Simulation summary

[rev-vdW-DF2] CaIrSn (P31m), neutral tin-site vacancy (VSn), 27-atom cell, from the pure elements (remark: doubtful: it includes the strain energy of another functional's geometry): defect formation energy = 2.21 eV